cubic indium(III) oxide, vacancy–hafnium defect pair (v(In)–Hf(In)), charge -1, spin 1/2, on the In site with 6 O at a mean 2.18 Å and the In site with 6 O at a mean 2.19 Å, about C1 symmetry, nucleus: In with 6 O at 2.12 to 2.22 Å, 2.16 Å from the atom with the most spin
functional: r2SCAN on HSE06 geometries
remark: this charge is never the stable one; the isotropic part lacks core polarization
¹¹⁵In isotropic hyperfine constant: -127 MHz
axial hyperfine parameter b for indium-115 (with A∥ = a + 2b): -2.20 MHz

low-cristobalite SiO2(101) (single-silanol coverage: 4.9 nm⁻²), band of the torsion of OH bonded to Si (one mode per cell) at the reacting site after the step Zn-O-H* + Hf(NMe2)4 → Zn-O-Hf(NMe2)3* + HNMe2 (earlier: ZnMe2 binds at O-H and loses Me as CH4, then H2O replaces the grafted group's Me with OH, releasing CH4), lateral cell size 1.6 nm²
functional: PBEsol
remark: not checked against measurements; the product may have lower forms; rough, from few k-points
in-plane infrared intensity Ix + Iy per cell: 28 km/mol

MeCp-precovered Rh(211) (1.7 ligands/nm²) with adsorbed HCO, simulation cell of 1.78 nm² in the surface plane
functional: rev-vdW-DF2
remark: the layer rearranges into a lower form than its reference
minimum bond length from adsorbed-species carbon to surface rhodium: 1.91 angstrom
minimum bond length from adsorbed-species oxygen to surface rhodium: 2.13 angstrom
internal C-H bond length of the adsorbate: 1.12 angstrom
internal C-O bond length of the adsorbate: 1.26 angstrom

the reaction CH3CH* → CH3* + CH* on Si/Ti-terminated C54-TiSi2(131) (axes a < b < c)
functional: harmonic transition-state theory on r2SCAN+rVV10//rev-vdW-DF2
remark: the same calculation in rev-vdW-DF2 missed its lab check on barriers
log10 kf(200 °C) in s⁻¹: -0.9
log10 kf(300 °C) in s⁻¹: 1.6
log10 kf(400 °C) in s⁻¹: 3.4
log10 of the reverse rate constant in s⁻¹ at 300 °C, per site at unit coverages: 1.0

slab model of the orthorhombic Pca21 ZrO2 (111) surface (free-standing, 6 cation layers), polar axis along c, 1×2 cell of 92 Å² with 2 Y on Zr sites in the middle layers, 1 O vacancy, and 2 each of OH⁻ added on the positive face and H⁺ on the negative face
functional: r2SCAN+rVV10
remark: not checked against measurements; sensitive to the arrangement of H; its sign can depend on which middle layer the dopants took
dopant-induced shift in the vacuum-level step ΔE_vac (P+ surface minus P− surface): -0.35 eV

amorphous indium gallium zinc oxide with an atomic ratio of In:Ga:Zn = 2:3:1, Ga atom (bonded to 4 O; 3.95 Å from the defect) at an O vacancy (charge +2; the missing O was bonded to 2 Ga and 1 Zn; nearest metals Ga at 2.0 Å, Zn at 2.1 Å, Zn at 2.7 Å, Ga at 3.2 Å and Ga at 3.2 Å)
functional: r2SCAN
remark: not checked against measurements; a learned potential made the glass; includes a lasting rearrangement of the glass; without the cell's charged background, about 0.2 eV higher per unit of positive charge; with the core hole its sign may differ
initial-state Ga 1s core-level binding energy shift relative to the Ga average in the defect-free film: 0.16 eV
initial-state Ga 1s core-level shift (CLS) from the same atom's binding energy in the pristine structure: 0.20 eV

ZrO2:Zn (Pca2₁, 3.12% cation-site substitution, 1.56% of O sites vacant for charge balance), (111) film, 0% biaxial strain, Zr31ZnO63 SQS cell, homogeneous polarization switching via the tetragonal phase
functional: LDA
remark: not checked against measurements
ferroelectric switching energy barrier: 25.4 meV per formula unit
ΔE between final and initial polarization states, E_final − E_initial, with dopants kept on their original sites: 7.2 meV per formula unit
Ps = ΔP/2 along the c axis: 51.3 μC cm⁻²

gas-phase dissociative ionization e⁻ + TeCl(NMe2) → TeCl + NMe2⁺ (rearranged) + 2 e⁻
functional: PBE0-D3(BJ)//ωB97X-D3(BJ)
remark: not checked against measurements
0 K thermochemical limit for the reaction: 7.79 eV